PBEsol predicts that MoB (space group I41/amd) has a total magnetic moment per atom of 0.00 μB per atom.

r²SCAN+U predicts that RaV13O18 (space group P1) has a total magnetic moment per atom of 0.00 μB per atom.